Computed values

At the PBEsol level, Cu substituting for Mo (site 1 of 2) in beta-MgMoO4 [C2/m] (1 in 4) shows a net spin moment of the cell of 2.999 μB.

At the r2SCAN level, the point defect W_Re in LiBa2ReN4 [P21/m, monoclinic] (25% W) shows a net spin moment of the cell of 1 μB and a largest spin moment on one atom of 0.485 μB.

At the PBEsol+U level, the point defect Sb_Mg in MgVO3 [Cmcm, orthorhombic] (25% Sb) shows a net spin moment of the cell of 5 μB and a largest spin moment on one atom of 1.835 μB.

At the HSE06 level, the point defect Pt_Zn in zinc-blende ZnTe (1 in 16) (remark: doubtful) shows a net spin moment of the cell of 0.250 μB and a largest spin moment on one atom of 0.085 μB.